Mg3Ga2Ge3 (Pnma, orthorhombic), (1 0 1) slab / r2SCAN meta-GGA / E_surf: 0.7 J m-2
Cu2ZnSnSe3S (P1, triclinic), (-1 1 1) slab / r2SCAN meta-GGA (remark: may be polar) / E_surf: 0.5 J m-2
LiAg7Cr8Hf8S32 (Fmm2, orthorhombic), (1 1 1) slab / r2SCAN meta-GGA / E_surf: 0.8 J m-2
Ca3Cu4 (Cmcm, orthorhombic), (0 1 0) slab / r2SCAN meta-GGA / E_surf: 0.7 J m-2
Y2Rh2Zn (Immm, orthorhombic), (0 0 1) slab / r2SCAN meta-GGA / E_surf: 1.3 J m-2
Sc2NiAs (Amm2), (111) surface, no spin / r²SCAN+rVV10 / E_surf: 1.4 J m-2
Ti6AuSn (Pm-3, cubic), (1 1 1) slab / r2SCAN meta-GGA / E_surf: 2.0 J m-2
ScNi4Zn (F-43m, cubic), (3 3 1) slab, NSP calculation / RPBE / E_surf: 1.7 J m-2
MnIr8As23 (Pm, monoclinic), (0 1 1) slab / r2SCAN meta-GGA / E_surf: 1.3 J m-2
Ca2CrNbO6 (P21/c), (11-3) surface / DFT (PBEsol) / E_surf: 1.4 J m-2
TiW3B4 (Amm2, orthorhombic), (1 0 0) slab / r2SCAN meta-GGA / E_surf: 3.5 J m-2
ScInTe3 (R3m, rhombohedral), (10-17) slab / r2SCAN meta-GGA / E_surf: 0.4 J m-2